Simulation summary

Y2Cu2Te (P-6m2)
functional: DFT (r2SCAN)
unscreened plasma energy ħω_pl: 3.3 eV
⟨v_F²⟩^(1/2): 0.39 ×10⁶ m/s
D(E_F) including both spins: 0.62 per eV per atom
electron–phonon mass-enhancement parameter λ: 0.42
λ_tr: 0.45
energy below which phonons contribute 50% of the transport coupling constant λ_tr: 11 meV

ThRh2B2C (I4/mmm)
functional: DFT (r2SCAN)
unscreened plasma energy ħω_pl: 4.4 eV
⟨v_F²⟩^(1/2): 0.73 ×10⁶ m/s
electron–phonon coupling-weighted log-average phonon energy ħω_log: 22 meV
λ-weighted rms phonon frequency √⟨ω²⟩: 40 meV
electron-phonon coupling constant λ times mean square phonon energy: 420 meV²
phonon energy ħω where cumulative λ(ω) reaches λ/2: 19 meV

SmRhZn (Pnma)
functional: DFT (r2SCAN)
unscreened plasma energy ħω_pl: 3.9 eV
⟨v_F²⟩^(1/2): 0.49 ×10⁶ m/s
D(E_F) including both spins: 0.46 per eV per atom
electron–phonon mass-enhancement parameter λ: 0.40
λ_tr: 0.40
energy below which phonons contribute 50% of the transport coupling constant λ_tr: 12 meV

SrIrGa6 (P4/mmm)
functional: PBEsol + spin-orbit coupling
Drude plasma frequency in the a direction: 5.4 eV
ω_p (E ∥ c): 4.0 eV

MoPt2-type WPt2
functional: PBEsol + spin-orbit coupling
unscreened plasma energy ħω_pl: 5.7 eV
⟨v_F²⟩^(1/2): 0.57 ×10⁶ m/s
D(E_F) including both spins: 0.58 per eV per atom
electron–phonon mass-enhancement parameter λ: 0.43
λ_tr: 0.49
energy below which phonons contribute 50% of the transport coupling constant λ_tr: 16 meV

TaIrGa (P-62m)
functional: DFT (r2SCAN)
unscreened plasma energy ħω_pl: 3.2 eV
⟨v_F²⟩^(1/2): 0.42 ×10⁶ m/s
D(E_F) including both spins: 0.34 per eV per atom
electron–phonon mass-enhancement parameter λ: 0.52
λ_tr: 0.61
energy below which phonons contribute 50% of the transport coupling constant λ_tr: 14 meV

Fe3C-type Pd3Si
functional: DFT (r2SCAN)
unscreened plasma energy ħω_pl: 2.8 eV
⟨v_F²⟩^(1/2): 0.46 ×10⁶ m/s
D(E_F) including both spins: 0.21 per eV per atom
electron–phonon mass-enhancement parameter λ: 0.17
λ_tr: 0.17
energy below which phonons contribute 50% of the transport coupling constant λ_tr: 13 meV

Y5S7 (C2/m)
functional: DFT (r2SCAN)
unscreened plasma energy ħω_pl: 2.1 eV
⟨v_F²⟩^(1/2): 0.59 ×10⁶ m/s
electron–phonon coupling-weighted log-average phonon energy ħω_log: 19 meV
λ-weighted rms phonon frequency √⟨ω²⟩: 23 meV
electron-phonon coupling constant λ times mean square phonon energy: 140 meV²
phonon energy ħω where cumulative λ(ω) reaches λ/2: 19 meV

TiP-type zirconium monoarsenide (P63/mmc)
functional: DFT (r2SCAN)
Drude plasma frequency in the a direction: 3.2 eV
ω_p (E ∥ c): 2.3 eV

BaIrP (P213)
functional: DFT (r2SCAN)
unscreened plasma energy ħω_pl: 2.4 eV
⟨v_F²⟩^(1/2): 0.42 ×10⁶ m/s
D(E_F) including both spins: 0.28 per eV per atom
electron–phonon mass-enhancement parameter λ: 0.30
λ_tr: 0.29
energy below which phonons contribute 50% of the transport coupling constant λ_tr: 16 meV

Ti4GaN2 (Cmcm)
functional: DFT (r2SCAN)
unscreened plasma energy ħω_pl: 3.1 eV
⟨v_F²⟩^(1/2): 0.31 ×10⁶ m/s
D(E_F) including both spins: 0.45 per eV per atom
electron–phonon mass-enhancement parameter λ: 0.31
λ_tr: 0.34
energy below which phonons contribute 50% of the transport coupling constant λ_tr: 31 meV

MgAg2In (Fm-3m)
functional: DFT (r2SCAN)
unscreened plasma energy ħω_pl: 7.7 eV
⟨v_F²⟩^(1/2): 1.45 ×10⁶ m/s
D(E_F) including both spins: 0.20 per eV per atom
electron–phonon mass-enhancement parameter λ: 0.31
λ_tr: 0.32
energy below which phonons contribute 50% of the transport coupling constant λ_tr: 7.2 meV

D022 VNi3 (I4/mmm)
functional: DFT (r2SCAN)
unscreened plasma energy ħω_pl: 3.9 eV
⟨v_F²⟩^(1/2): 0.34 ×10⁶ m/s
electron–phonon coupling-weighted log-average phonon energy ħω_log: 25 meV
λ-weighted rms phonon frequency √⟨ω²⟩: 27 meV
electron-phonon coupling constant λ times mean square phonon energy: 140 meV²
phonon energy ħω where cumulative λ(ω) reaches λ/2: 26 meV

ScTeS (Cmcm)
functional: DFT (r2SCAN)
unscreened plasma energy ħω_pl: 3.6 eV
⟨v_F²⟩^(1/2): 0.71 ×10⁶ m/s
D(E_F) including both spins: 0.25 per eV per atom
electron–phonon mass-enhancement parameter λ: 0.32
λ_tr: 0.41
energy below which phonons contribute 50% of the transport coupling constant λ_tr: 15 meV

Pt2CuAl (P4/mmm)
functional: DFT (r2SCAN)
unscreened plasma energy ħω_pl: 4.4 eV
⟨v_F²⟩^(1/2): 0.75 ×10⁶ m/s
electron–phonon coupling-weighted log-average phonon energy ħω_log: 12 meV
λ-weighted rms phonon frequency √⟨ω²⟩: 17 meV
electron-phonon coupling constant λ times mean square phonon energy: 48 meV²
phonon energy ħω where cumulative λ(ω) reaches λ/2: 10 meV

A15 V3Ir
functional: PBEsol + spin-orbit coupling
unscreened plasma energy ħω_pl: 3.7 eV
⟨v_F²⟩^(1/2): 0.34 ×10⁶ m/s
electron–phonon coupling-weighted log-average phonon energy ħω_log: 25 meV
λ-weighted rms phonon frequency √⟨ω²⟩: 28 meV
electron-phonon coupling constant λ times mean square phonon energy: 260 meV²
phonon energy ħω where cumulative λ(ω) reaches λ/2: 28 meV

Y3Rh3Ga8 (Immm)
functional: DFT (r2SCAN)
Drude plasma frequency in the a direction: 3.3 eV
plasma frequency along the b axis: 3.6 eV
ω_p (E ∥ c): 2.4 eV

tungsten aluminum boride (Cmcm)
functional: DFT (r2SCAN)
Drude plasma frequency in the a direction: 4.5 eV
plasma frequency along the b axis: 2.2 eV
ω_p (E ∥ c): 3.4 eV

LaAuAl3 (I4mm)
functional: DFT (r2SCAN)
Drude plasma frequency in the a direction: 4.3 eV
ω_p (E ∥ c): 4.0 eV

NbMnCo4 (F-43m)
functional: DFT-PBEsol
ħω_p (majority spin): 2.3 eV
majority-spin electronic density of states N_↑(E_F): 0.31 per eV per atom
EPC constant λ (majority spin): 0.21
transport EPC parameter in the majority spin channel: 0.22
ħω_p (minority spin): 2.0 eV
minority-spin density of states at the Fermi level: 0.92 per eV per atom

BaAl2Si2 (Cmcm)
functional: DFT (r2SCAN)
unscreened plasma energy ħω_pl: 2.2 eV
⟨v_F²⟩^(1/2): 0.53 ×10⁶ m/s
D(E_F) including both spins: 0.16 per eV per atom
electron–phonon mass-enhancement parameter λ: 0.43
λ_tr: 0.34
energy below which phonons contribute 50% of the transport coupling constant λ_tr: 11 meV

Fe5Ir (Cmmm)
functional: DFT-PBEsol
ħω_p (majority spin): 4.2 eV
majority-spin electronic density of states N_↑(E_F): 0.64 per eV per atom
EPC constant λ (majority spin): 0.28
transport EPC parameter in the majority spin channel: 0.31
ħω_p (minority spin): 3.6 eV
minority-spin density of states at the Fermi level: 0.35 per eV per atom

Mg2PtAg (Fm-3m)
functional: PBEsol + spin-orbit coupling
unscreened plasma energy ħω_pl: 7.3 eV
⟨v_F²⟩^(1/2): 1.02 ×10⁶ m/s
D(E_F) including both spins: 0.32 per eV per atom
electron–phonon mass-enhancement parameter λ: 0.26
λ_tr: 0.26
energy below which phonons contribute 50% of the transport coupling constant λ_tr: 9.2 meV

hafnium tritelluride (P21/m)
functional: PBEsol + spin-orbit coupling
unscreened plasma energy ħω_pl: 3.8 eV
⟨v_F²⟩^(1/2): 0.69 ×10⁶ m/s
D(E_F) including both spins: 0.33 per eV per atom
electron–phonon mass-enhancement parameter λ: 0.38
λ_tr: 0.48
energy below which phonons contribute 50% of the transport coupling constant λ_tr: 12 meV

La2Ni2GeAs (P-6m2)
functional: DFT (r2SCAN)
Drude plasma frequency in the a direction: 3.5 eV
ω_p (E ∥ c): 0.75 eV

Y2Ga2Te (R-3m)
functional: PBEsol + spin-orbit coupling
unscreened plasma energy ħω_pl: 2.7 eV
⟨v_F²⟩^(1/2): 0.56 ×10⁶ m/s
D(E_F) including both spins: 0.21 per eV per atom
electron–phonon mass-enhancement parameter λ: 0.17
λ_tr: 0.18
energy below which phonons contribute 50% of the transport coupling constant λ_tr: 18 meV

Sr2Pd3Ag (R-3m)
functional: DFT (r2SCAN)
unscreened plasma energy ħω_pl: 4.0 eV
⟨v_F²⟩^(1/2): 0.58 ×10⁶ m/s
D(E_F) including both spins: 0.37 per eV per atom
electron–phonon mass-enhancement parameter λ: 0.16
λ_tr: 0.17
energy below which phonons contribute 50% of the transport coupling constant λ_tr: 10 meV

GdRh3C (Pm-3m)
functional: DFT-PBEsol
plasma energy of the carriers of each spin: 1.6 eV
density of states at the Fermi level per spin: 0.058 per eV per atom
electron–phonon coupling constant λ for each spin channel: 0.15
electron–phonon transport coupling constant λ_tr for carriers of either spin: 0.12

Sr3Ir4Ga4 (I-43m)
functional: PBEsol + spin-orbit coupling
unscreened plasma energy ħω_pl: 2.1 eV
⟨v_F²⟩^(1/2): 0.23 ×10⁶ m/s
electron–phonon coupling-weighted log-average phonon energy ħω_log: 12 meV
λ-weighted rms phonon frequency √⟨ω²⟩: 14 meV
electron-phonon coupling constant λ times mean square phonon energy: 110 meV²
phonon energy ħω where cumulative λ(ω) reaches λ/2: 13 meV

Sc2AsTe (P63/mmc)
functional: DFT (r2SCAN)
unscreened plasma energy ħω_pl: 3.3 eV
⟨v_F²⟩^(1/2): 0.42 ×10⁶ m/s
electron–phonon coupling-weighted log-average phonon energy ħω_log: 21 meV
λ-weighted rms phonon frequency √⟨ω²⟩: 23 meV
electron-phonon coupling constant λ times mean square phonon energy: 110 meV²
phonon energy ħω where cumulative λ(ω) reaches λ/2: 24 meV

BaPt3Cu2 (P6/mmm)
functional: PBEsol + spin-orbit coupling
unscreened plasma energy ħω_pl: 3.0 eV
⟨v_F²⟩^(1/2): 0.36 ×10⁶ m/s
D(E_F) including both spins: 0.47 per eV per atom
electron–phonon mass-enhancement parameter λ: 0.24
λ_tr: 0.26
energy below which phonons contribute 50% of the transport coupling constant λ_tr: 11 meV

Pr3Zn11 (Immm)
functional: DFT (r2SCAN)
Drude plasma frequency in the a direction: 4.1 eV
plasma frequency along the b axis: 2.7 eV
ω_p (E ∥ c): 3.1 eV